Simulation summary

We ran HISS on C5H5NTe3 (P-1) (+2.4% biaxial strain in the (001) plane, other dimensions held) and found that its calculated band gap is 0.95 eV.

When Ir3Si (I4/mcm) is calculated with DFT-LDA, the calculated band gap is 0.00 eV.

When InAl3As3Bi (Amm2) is calculated with PBEsol+D3(BJ), the calculated band gap is 0.00 eV.

We ran DFT (PBEsol) on ScRh4In3 (R-3m) (+4.5% shear strain between [1-100] and [0001]) and found that its calculated band gap is 0.00 eV.

When RbVCl6 (C2/m) is calculated with HSE06 hybrid DFT, the calculated band gap is 2.08 eV.

When Ba2HfSnS6 (Pmn21) is calculated with HSE06 hybrid DFT, the calculated band gap is 2.20 eV.

When Hf3TiS2Se6 (C2/m) is calculated with HSE06+D3(BJ), the calculated band gap is 0.81 eV.

We ran HSE06 hybrid DFT on Sc4RuAu2Ga (R-3m) and found that its calculated band gap is 0.00 eV.